PBEsol run on Al4InPAs4 (R3m) finished: transverse acoustic velocity v_T in polycrystalline form = 3.073 km s⁻¹, Debye temperature (elastic) = 356.6 K
GAM run on ZrGeO4 (Cmmm) finished: transverse acoustic velocity v_T in polycrystalline form = 4.247 km s⁻¹, Debye temperature (elastic) = 622.8 K
SevenNet-l3i5 (machine-learned potential) run on NaRbCsP (P63mc) finished: transverse acoustic velocity v_T in polycrystalline form = 1.625 km s⁻¹, Debye temperature (elastic) = 161.6 K
PBEsol run on ZnCa2O2Br2 (C2/m) finished: transverse acoustic velocity v_T in polycrystalline form = 1.987 km s⁻¹, Debye temperature (elastic) = 249.3 K
HISS run on Be3HgS2Se2 (Cmm2) finished: transverse acoustic velocity v_T in polycrystalline form = 2.860 km s⁻¹, Debye temperature (elastic) = 360.9 K
PBEsol run on MgCdZn2Se4 (Pmm2) finished: transverse acoustic velocity v_T in polycrystalline form = 2.028 km s⁻¹, Debye temperature (elastic) = 233.0 K
PBEsol run on Sc4PAsBi2 (P2/m) finished: transverse acoustic velocity v_T in polycrystalline form = 2.300 km s⁻¹, Debye temperature (elastic) = 272.2 K
PET-OMAD-S (machine-learned potential) run on Zn2Cu4Si2SeS7 (Pm) finished: transverse acoustic velocity v_T in polycrystalline form = 2.847 km s⁻¹, Debye temperature (elastic) = 362.7 K
PBEsol run on Rb3KBr2Cl2F4 (Amm2) finished: transverse acoustic velocity v_T in polycrystalline form = 1.564 km s⁻¹, Debye temperature (elastic) = 179.2 K
LDA run on Zn2Cd2S3Se (Cmm2) finished: transverse acoustic velocity v_T in polycrystalline form = 2.235 km s⁻¹, Debye temperature (elastic) = 266.2 K
PBEsol run on Nb2CuS6 (P-1) finished: transverse acoustic velocity v_T in polycrystalline form = 2.406 km s⁻¹, Debye temperature (elastic) = 290.2 K
PBEsol run on GaAl5N5P (R3) finished: transverse acoustic velocity v_T in polycrystalline form = 5.076 km s⁻¹, Debye temperature (elastic) = 735.4 K
r2SCAN run on Pd3Pt (Cmmm) finished: transverse acoustic velocity v_T in polycrystalline form = 1.888 km s⁻¹, Debye temperature (elastic) = 257.4 K
PBEsol run on Cd4Se3O (P-43m) finished: transverse acoustic velocity v_T in polycrystalline form = 1.512 km s⁻¹, Debye temperature (elastic) = 174.8 K
PBEsol run on CoY2Ge (Amm2) finished: transverse acoustic velocity v_T in polycrystalline form = 2.206 km s⁻¹, Debye temperature (elastic) = 269.0 K
PBEsol run on NbRu3Co2 (P-6m2) finished: transverse acoustic velocity v_T in polycrystalline form = 2.741 km s⁻¹, Debye temperature (elastic) = 390.1 K